DFT results

According to rev-vdW-DF2//r2SCAN+rVV10, the reaction O-AlMeCl* + H2O → O-AlMe(OH)* + HCl (co-reactant's ligand exchange; following O-H* + AlMe2Cl → O-AlMeCl* + CH4; the grafted Al is bonded to one O and one OH of the surface) on OH-terminated α-cristobalite SiO<sub>2</sub>(101) with 4.9 OH nm⁻² as single silanols (cell area 1.63 nm²) (remark: not checked against measurements) has a reaction energy (from the separated reactants to the separated products) of 0.13 eV, a reaction energy (from the separated reactants to the adsorbed products, before desorption) of -0.14 eV and a desorption energy of the gaseous product of 0.27 eV. According to DFT (LDA), polar orthorhombic (Pca21) ZrO<sub>2</sub> with Ca on 6.25% of the cation sites and Nb on 12.5% of the cation sites (zero stress, single Zr<sub>26</sub>Nb<sub>4</sub>Ca<sub>2</sub>O<sub>64</sub> SQS cell, homogeneous polarization switching with polar and spacer layers interchanged) (remark: the same calculation in r2SCAN+rVV10 missed its lab check; real films switch at far lower fields) has an intrinsic coercive field from the path's steepest slope (forward) of 8.0 MV/cm and an intrinsic coercive field from the path's steepest slope (backward) of 8.9 MV/cm. At the PBEsol ΔSCF on r2SCAN+rVV10 geometries level, a C atom (bonded to 3 H and N; one of 6 alike) of intact adsorbed ZrCp(NMe2)3 on clean W(110) (adsorbate coverage of 0.88 per nm²) (remark: not checked against measurements; partly dissociated, with a bond stretched by over 18%) shows a core-level C 1s binding-energy shift (relative to C bonded to 3 H and N in gaseous ZrCp(NMe2)3, after adding the adsorbate-free surface's work function) of -0.40 eV. According to TASK, V_Ga near the HfO<sub>2</sub>/GaAs(110) interface (5.0 Å into GaAs from interface 2, lower (110) face of GaAs against HfO<sub>2</sub>, site bonded to 4 As) (remark: one site in one model; a metastable level in HSE06; a broken-symmetry spin state; the same calculation in HSE06 missed its lab check) has a transition level above valence band of GaAs (-1/-2) of 0.31 eV. At the r2SCAN ΔSCF level, Te on As's site in zinc-blende GaAs (F-43m) (charge +1, atom: Ga with 3 As at 2.43 Å and 1 Te at 2.68 Å, 2.7 Å from the defect) (remark: such values missed their lab check, which had only other elements; one k-point can split like atoms by about 0.3 eV) shows a core-level Ga 2p binding-energy shift (relative to the perfect crystal) of 0.47 eV, an initial-state part of the Ga 2p shift (relative to the perfect crystal) of 0.47 eV and a final-state (screening) part of the Ga 2p shift (relative to the perfect crystal) of 0.00 eV. According to RPBE on PBEsol geometries, substitutional In on the Pd site at the 1/2⟨110⟩ edge dislocation in palladium (Pd) (No. 225) (b = 1/2⟨110⟩, ξ ∥ ⟨112⟩, (111) glide plane, defect repeated periodically every 9.5 Å along the line) (remark: the same calculation in r2SCAN missed its lab check in other metals) has a binding energy to the dislocation (positive if they attract) of 0.14 eV. At the harmonic transition-state theory on r2SCAN+rVV10//rev-vdW-DF2 level, the loss of one N atom from adsorbed N<sub>2</sub>O to the Ir(111) surface, leaving NO* and N*, at a chlorine precoverage of 7.8 atoms per nm² (supercell area of 1.03 nm²) (remark: the same calculation in rev-vdW-DF2 missed its lab check on clean surfaces' barriers; the layer rearranges into a higher form than its reference, and a lower one may exist; the search may have missed a lower arrangement of the layer; an earlier saddle may be higher) shows a log10 of the backward rate constant in s⁻¹ (300 °C, per site at unit coverages) of -1.2. According to DFT-HSE06, a Zr–S defect pair (Zr<sub>Hf</sub>–S<sub>O</sub>) in monoclinic hafnia (ground-state structure at each charge state q) (remark: not checked against measurements) has a lowest principal value of the elastic dipole (positive if it expands the crystal) (charge 0) of -2.6 eV, a middle principal value of the elastic dipole (positive if it expands the crystal) (charge 0) of 8.4 eV and a highest principal value of the elastic dipole (positive if it expands the crystal) (charge 0) of 23.8 eV. According to optB88-vdW//rev-vdW-DF2, the loss of one H atom from adsorbed CH<sub>3</sub>OH to the Ru(0001) surface, leaving CH<sub>2</sub>OH* and H*, at an oxygen precoverage of 5.9 atoms per nm² (supercell area of 1.02 nm²) (remark: the same calculation in rev-vdW-DF2 missed its lab check on clean surfaces' barriers; the barrier may be too high, as the path starts above the reactants' lowest state) has an activation barrier from the adsorbed reactant of 1.17 eV, a reverse activation barrier from the separately adsorbed products of 0.54 eV and an energy of the transition state less that on the clean surface, both relative to the gas of 0.10 eV. At the HISS level, a C interstitial defect (C<sub>i</sub>) in monoclinic zirconium dioxide (No. 14) (total magnetic moment 1 μB for q = -3 and 0 μB for q = -4, metastable configuration at q = -4) (remark: one charge is never the lowest (negative U); the same atoms are lower as another defect) shows a mass-weighted displacement ΔQ between the charge states (-3/-4) of 5.88 amu^½ Å and a largest displacement of an atom between the charge states (-3/-4) of 0.47 Å. According to DFT-r2SCAN, migration of the F interstitial in nickel disilicide (NiSi<sub>2</sub>) (No. 225) (highest saddle point along the three-dimensional migration path, F adjacent to 2 Si and 1 Ni) has a shortest F-Si distance of 1.81 Å, a shortest F-Ni distance of 2.17 Å, a distance of F from the nearest ideal Si site of 1.53 Å and a length of F's hop of 1.91 Å. According to optB88-vdW//rev-vdW-DF2, the reaction RuH2(PF3)* → RuH(PF3)* + H* on Al/Ru-terminated RuAl(110) (remark: the same calculation in rev-vdW-DF2 missed its lab check; a ligand is bound by another atom than usual) has an activation barrier from the adsorbed reactant of 0.12 eV. According to r2SCAN+rVV10, the reaction Si-O + HF → Si-F + H-O of one molecule with one Si-O bond in a-CaMgSi<sub>2</sub>O<sub>6</sub> (mean from a sample of 2 typical bonds) (remark: barely checked against measurements; a learned potential made the glass; probably about 0.2 eV too low, to judge by coupled cluster on molecules; the search is unsure in glasses with a metal; many such bonds gave no path; the molecule may have easier ways to react; includes the molecule's move from another atom, where it may react more easily) has an activation barrier (from the molecule's lowest state beside the bond) of 1.51 eV. At the PBEsol ΔSCF on r2SCAN geometries level, a vacancy–N defect pair (V<sub>Ge</sub>–N<sub>Ge</sub>) in germanium-I (at the measured lattice, charge -1, atom: Ge with 1 N at 1.95 Å and 3 Ge at 2.47 to 2.53 Å, 2.0 Å from the defect) (remark: such values missed their lab check; the ground state's spin is unsure; one k-point can split like atoms by about 0.3 eV; less sure, as charge may have moved towards the hole) shows a core-level Ge 2p binding-energy shift (relative to the perfect crystal) of 0.23 eV. According to optB88-vdW//rev-vdW-DF2, the reaction RuCl4* + Si* → RuCl3* + SiCl* on Ru/Si-terminated CsCl-type RuSi(110) precovered with 14.4 Si per nm² (0.97 nm² cell) (remark: the same calculation in rev-vdW-DF2 missed its lab check on clean surfaces' barriers; the surface itself rearranges; an adsorbed state may be short-lived; only an estimate, as no saddle converged) has an activation barrier from the separately adsorbed reactants of 3.03 eV. At the harmonic transition-state theory on rev-vdW-DF2 level, the reaction CH2CHC* → CHCHC* + H* on Al-terminated D023-ZrAl3(110) (remark: this method missed its lab check on barriers) shows a log10 of the forward rate constant in s⁻¹ (200 °C) of 0.3, a log10 of the forward rate constant in s⁻¹ (300 °C) of 2.5, a log10 of the forward rate constant in s⁻¹ (400 °C) of 4.1 and a log10 of the backward rate constant in s⁻¹ (300 °C, per site at unit coverages) of 2.2.